DFT results

LaPdGaAl (R3m), (11-20) surface, 6.4 Å film | r²SCAN | E_vac − E_F 3.8 eV
TiVCoAl, film with its surfaces parallel to the (110) planes, about 8 Å thick, with Ga for the outermost Al | r²SCAN (remark: doubtful) | E_vac − E_F 4.3 eV
BaPt3(10-10) slab (R-3m), 5.2 Å film | GGA-PBEsol | E_vac − E_F 3.5 eV
Ga2AlN2As (Imm2), (100) surface, 6.8 Å film | GGA-PBEsol | E_vac − E_F 4.0 eV
MgPdGa(10-10) slab (P-62m), 21.3 Å film | vdW-DF-cx | E_vac − E_F 4.0 eV
MgLa2(001) slab (Cmcm), 5.7 Å film | r²SCAN (remark: doubtful: the cells may differ in a second way, such as a distortion that only some of them made, so their differences needn't come from the stated change) | E_vac − E_F 3.2 eV
TiNbMo(11-20) slab (P3m1), 8.9 Å film | GGA-PBEsol | E_vac − E_F 4.5 eV
MgPt5Pd2(100) slab (I4/mmm), 9.7 Å film | HSE | E_vac − E_F 5.2 eV